Computed values

Compound & Case & Theory & Average Bader charge of 4 Ga atoms 2.1 Å from the defect center [e] & Average Bader charge of 6 As atoms 3.0 Å from the defect center [e] & Average Bader charge of 5 Ga atoms 4.8 Å from the defect center [e] \\
\hline
ZB GaAs & interstitial O atom, in the q = -2 charge state & r2SCAN & 0.88 & -0.67 & 0.66 \\